cubic Cu3Mg3P4 (space group P-43m, #215)
functional: GGA-PBEsol
enthalpy of formation: -0.2 eV per atom

monoclinic Fe2CoNiB4 (space group Pm, #6)
functional: MACE-MPA-0 (machine-learned potential)
enthalpy of formation: -0.3 eV per atom

tetragonal Na4IrO4 (space group I4/m, #87)
functional: GGA-PBEsol
enthalpy of formation: -1.2 eV per atom

monoclinic Al2InGa3P6 (space group Cm, #8)
functional: GGA-PBE
remark: doubtful: it includes the strain energy of another functional's geometry
enthalpy of formation: -0.4 eV per atom

Y3TaO7 (space group Cmcm)
functional: SCAN
remark: doubtful: it includes the strain energy of another functional's geometry
enthalpy of formation: -3.8 eV per atom

GaAl4As5 (space group Cm)
functional: PET-OMat-S (machine-learned potential)
enthalpy of formation: -0.5 eV per atom

monoclinic ordered GeSe0.5Te0.5 (space group P2_1/m, #11)
functional: rev-vdW-DF2
enthalpy of formation: -0.2 eV per atom

orthorhombic CoNiGeSi (space group Pmm2, #25)
functional: GGA-PBE
enthalpy of formation: -0.3 eV per atom

rhombohedral Sc2In2Al3N7 (space group R3m, #160)
functional: vdW-DF-cx
remark: doubtful: it includes the strain energy of another functional's geometry
enthalpy of formation: -1.3 eV per atom

HfSnSe2Te2 (space group Pm), sheet, 1 layer
functional: PBE+D3(BJ)
enthalpy of formation: -0.5 eV per atom

rhombohedral ordered Cs0.5Rb1.5LiInCl6 (space group R3m, #160)
functional: PBEsol+D3(BJ)
remark: doubtful: it includes the strain energy of another functional's geometry
enthalpy of formation: -1.8 eV per atom

rhombohedral ordered Si0.5Ge0.4Sn0.1 (space group R3m, #160)
functional: AM05
remark: doubtful: it includes the strain energy of another functional's geometry
enthalpy of formation: 0.1 eV per atom

hexagonal HfRhGe (space group P-62m, #189)
functional: GGA-PBEsol
enthalpy of formation: -0.9 eV per atom

monoclinic GaBAsN (space group Cm, #8)
functional: MACE-MPA-0 (machine-learned potential)
enthalpy of formation: -0.1 eV per atom

monoclinic Hf2TiSe3Te3 (space group Cm, #8)
functional: PBE+D3(BJ)
enthalpy of formation: -1.0 eV per atom

rhombohedral InGaS3 (space group R3c, #161)
functional: SevenNet-l3i5+D3(BJ) (machine-learned potential)
enthalpy of formation: -0.6 eV per atom